DFT-r2SCAN predicts that Pd6Sb2P (space group P-62m) has a Pd 4d partial density of states at the Fermi level per eV per Pd atom of 0.38, a Sb 5s partial density of states at the Fermi level per eV per Sb atom of 0.14, a Sb 5p partial density of states at the Fermi level per eV per Sb atom of 0.58 and a P 3p partial density of states at the Fermi level per eV per P atom of 0.60.
DFT-r2SCAN gives ScMgHfZr3 (space group P21/m) a V_zz at the Sc nucleus of -1.29 ×10²¹ V/m², an EFG asymmetry (Sc) of 0.44, a Sc NQCC (absolute value) of 6.85 MHz, a position of the highest-frequency peak in the scandium NQR spectrum of 1.44 MHz, a V_zz at the Mg nucleus of -1.07 ×10²¹ V/m² and an EFG asymmetry (Mg) of 0.01.
DFT-r2SCAN gives the 99Ru Mössbauer spectrum of Mn2Ru (space group Cmcm) a δ_IS (Ru, rel. to Ru metal) of -0.13 mm/s, a quadrupolar coupling constant at the Ru nucleus of 0.09 mm/s, a V_zz at the Ru nucleus of 1.14 ×10²¹ V/m² and an EFG asymmetry (Ru) of 0.28.
r2SCAN+rVV10 gives C9H11N3O2 (space group P-1) a minimum H–N interatomic distance of 1.04 angstrom, a minimum C–H interatomic distance of 1.08 angstrom, a minimum C–N interatomic distance of 1.16 angstrom, a minimum C–O interatomic distance of 1.22 angstrom and a C–C nearest-neighbor distance of 1.36 angstrom.
DFT-r2SCAN gives Mg2PtAu (space group P4/mmm) a Pt 5d orbital occupancy per atom of 9.4, a Pt 5d-band center vs. E_F (occupied states) of -3.44 eV, an Au 5d orbital occupancy per atom of 9.8 and an Au 5d-band center vs. E_F (occupied states) of -5.08 eV.
r2SCAN+U+rVV10 gives vacancy-ordered double perovskite Cs2WCl6 a Pugh ratio (K/G) of 2.34, a speed of sound (longitudinal) of 2.46 km/s, a transverse elastic wave velocity v_t of 1.28 km/s, an average elastic wave velocity v_m of 1.43 km/s, a Θ_D of 138 K and a minimum lattice contribution to the thermal conductivity of 0.29 W/m-K.
r2SCAN+rVV10 gives Rb3CeBi2Se6 (space group C2/m) a Ce magnetic moment of 1.02 μ_B.
DFT-r2SCAN predicts that RbNiPu2S4 (space group Cmcm) has a Ni 3d partial density of states at the Fermi level per eV per Ni atom of 1.15, a Pu 6d partial density of states at the Fermi level per eV per Pu atom of 0.094, a Pu 5f partial density of states at the Fermi level per eV per Pu atom of 0.50 and a S 3p partial density of states at the Fermi level per eV per S atom of 0.066.
DFT-r2SCAN predicts that TiFe4Rh (space group F-43m) has an intensity reflection coefficient at 450 nm of 52 %, an intensity reflection coefficient at 550 nm of 61 %, an intensity reflection coefficient at 633 nm of 65 % and an intensity reflection coefficient at 650 nm of 65 %.
DFT-r2SCAN gives CdBeS2 (space group Pmc21) an n-type DOS effective mass of 0.27 m_e, a 300 K effective density of conduction-band states N_C of 3.5e+18 per cm³, an energy of the next conduction band above the lowest one of 0.65 eV, a m_h* of 0.77 m_e, a density of states effective mass of holes of 1.1 m_e and a valence band effective density of states N_v at 300 K of 3.1e+19 per cm³.
r2SCAN+rVV10 gives Ca2InGaSe5 (space group Cmc21) a cell volume per atom of 24.4 Å3/atom.
DFT-r2SCAN gives FePt (space group C2/m) a N(E_F) of 0.65 per eV per atom.